formula, case, method, remark, "rate coefficient for ionization by electron impact (Maxwell–Boltzmann distribution, k_BT_e = 2 eV) [m³/s]", "rate coefficient for ionization by electron impact (Maxwell–Boltzmann distribution, k_BT_e = 3 eV) [m³/s]", "rate coefficient for ionization by electron impact (Maxwell–Boltzmann distribution, k_BT_e = 5 eV) [m³/s]", "rate coefficient for ionization by electron impact (Maxwell–Boltzmann distribution, k_BT_e = 10 eV) [m³/s]"
gaseous SF3, name: sulfur trifluoride, binary-encounter-Bethe (BEB) theory on Hartree-Fock orbitals with an ωB97M-V threshold, not checked against measurements, 2.7e-17, 3e-16, 2.9e-15, 2.2e-14
gaseous AlMe(tBu), name: (tert-butyl)(methyl)aluminium, binary-encounter-Bethe (BEB) theory on Hartree-Fock orbitals with an ωB97M-V threshold, not checked against measurements, 1.2e-15, 5.9e-15, 2.9e-14, 1.3e-13